formula & space group & case & functional & remark & result \\
\hline
V$_{2}$InYO$_{8}$ & I-4 & - & r2SCAN & - & static dielectric constant 18 \\
Ba$_{2}$SH$_{2}$ & P-3m1 & at 1.5 GPa & HSE06 & - & calculated band gap 3.0 eV \\
Al$_{4}$CdP$_{4}$Te & R3m & - & PBEsol & without LO-TO splitting & highest zone-center phonon 442 cm⁻¹ \\
TiRuAl5 & P4/mmm & - & HSE06 & - & formation energy -0.5 eV per atom \\
V2SiO5 & I41/amd & -1.5% uniaxial strain along [001] & r2SCAN & - & magnetic moment 0.5 μB per atom \\
AgLu$_{2}$La & P4mm & - & r2SCAN+SOC & - & volume 28 Å³ per atom \\
Ga$_{2}$ScN$_{3}$ & Imm2 & - & PBEsol & - & formation energy -0.9 eV per atom \\
Pt$_{3}$SrO$_{6}$ & Cmmm & - & r2SCAN & - & shear modulus (Hill average) 63.07 GPa; Young's modulus (Hill average) 171.3 GPa; Poisson's ratio (Hill average) 0.358; longitudinal speed of sound in a polycrystal 5.274 km/s; transverse speed of sound in a polycrystal 2.480 km/s; elastic Debye temperature 358.6 K \\